* TiVO₄ [I4̄m2], +3.6% biaxial strain in the (001) plane: LDA magnetic moment per atom 0.1 μB per atom
* MnP [P63/mmc]: r²SCAN (remark: not the ground state) magnetic moment per atom 1.1 μB per atom [lab value: MnP (Pnma): saturation moment per atom 0.65 μB (saturation moment per Mn atom)]
* ReMoS₄, freestanding sheet, on the lattice of ReMoSe4: r²SCAN magnetic moment per atom 0.1 μB per atom
* RbYCr₂O₆ [P4/mmm]: LDA magnetic moment per atom 0.4 μB per atom
* iron(III) oxide [R3̄c], -3% biaxial strain in the (0001) plane: LDA magnetic moment per atom 0.4 μB per atom [lab value: unstrained Fe2O3 (α (hematite), R-3c): saturation moment per atom 0.002 μB (in a saturating field, along perpendicular to [111], weak ferromagnetic moment of canted antiferromagnet)]
* Li₅Sn₂Ni₅O₁₂ [C2]: PBE+U magnetic moment per atom 0.4 μB per atom
* Heusler Co₂FeIn: WC magnetic moment per atom 1.3 μB per atom
* MnNiZn₂Te₄ [Pmm2], -1% biaxial strain in the (001) plane: GGA-PBEsol (remark: doubtful: the k-mesh, or the interpolation on it, may be too coarse) magnetic moment per atom 0.4 μB per atom